Formula	Symmetry	Case	Method	Remark	Result
(110)-oriented W₅Mo₂ surface	C2/m, #12	d_slab = 4.3 Å	vdW-DF-C09	-	work function 4.22 eV
Na2NBr	P-6m2	neutral He interstitial, 32-atom cell, from the pure elements	AM05	doubtful: it includes the strain energy of another functional's geometry	formation energy E_f 0.39 eV
BaHgO₂	R-3m, #166	neutral oxygen vacancy (V_O), periodic cell with 28 atoms	DFT (PBEsol)	-	mean outward relaxation of the nearest neighbours around the defect -0.228 angstrom; largest host-atom relaxation distance 0.228 angstrom
Mg₈S₆TeSe	Pm, #6	-	DFT (PBEsol)	-	effective mass of electrons 0.23 m_0
Cd₂AsI	P3m1, #156	isolated sheet, thickness of 2 layers	HSE06 hybrid DFT	doubtful	electron affinity χ 3.65 eV
Pt2Ni2GeSi3	Pm	neutral Pt vacancy (site 2 of 2), 32-atom cell	DFT (PBEsol)	-	mean outward relaxation of the nearest neighbours around the defect -0.067 angstrom; largest host-atom relaxation distance 0.207 angstrom
TiSeTe	P-6m2	Nb substituting for Ti (next to 6 Se), 25% Nb	r2SCAN meta-GGA	-	density of states N(E) averaged over approximately E_F ± 0.4 eV 0.595 states/eV per atom
Al₄As₃Sb	Pmm2, #25	bismuth substitutional on antimony (Bi_Sb), 1 in every 4 substituted	r2SCAN meta-GGA	-	lattice parameter along the a axis 4.107 angstrom; unit-cell edge length b 8.227 angstrom; c 5.807 angstrom; average of the 4 shortest interatomic distances from the doping site 2.674 angstrom; volume change per atom 0.472 %
LiGaCl4	C2/m	sheet, 2 layers	HSE06@PBE	-	theoretical energy band gap 4.54 eV
(010)-oriented Na₂CdSnSe₄ surface	C2/m, #12	d_slab = 8.0 Å	revPBE	-	IP 5.37 eV
SnGe2SeTe2	P3m1	neutral Se-on-Ge antisite (next to 6 Te), 24-atom cell, from the pure elements	MACE-MPA-0 (machine-learned potential)	-	formation energy E_f 1.00 eV
(010)-oriented WVO₄ surface	Cmmm, #65	d_slab = 10.3 Å	DFT (PBE)	-	work function 4.95 eV
Al₇P₃SbAs₃	P1, #1	-	PET-OMat-S (machine-learned potential)	-	Hill shear modulus 40.24 GPa; E_Hill 101.3 GPa; maximum zone-centre vibrational frequency of the computational cell 412.3 1/cm; energy of mixing ΔE_mix (reference states: Al₇P₃As₄ and Al₇P₃Sb₄, both in space group C2) 7.277 meV atom⁻¹
Mg₂GaAl₃O₈	R-3m, #166	neutral aluminum vacancy (V_Al), 28-atom host supercell, chemical potentials taken from the elemental phases	r2SCAN meta-GGA	-	formation energy E_f 12.58 eV
Y₃TlZnAs₄	P-43m, #215	-	GLLB-SC	-	harmonic mean of the directional hole effective masses 0.740 m_0
AlB₃N₄	Amm2, #38	neutral boron vacancy (V_B) (site 1 of 2), periodic cell with 48 atoms	TPSS	-	theoretical largest energy gap near the Fermi level 2.367 eV; theoretical occupied-unoccupied gap 0.378 eV